Simulation summary

[DFT-PBEsol] SiO₂(101) (α-cristobalite, 4.9 single silanols/nm²), band of the O-H stretch of hydrogen-bonded OH bonded to Si (one mode per cell) at the reacting site before the step O-MoOCl3* + H2O → O-MoOCl2(OH)* + HCl (earlier: MoOCl4 binds at O-H and loses Cl as HCl), 1.6 nm² cell (remark: such values missed their lab check in r2SCAN+rVV10): harmonic frequency = 3431 cm⁻¹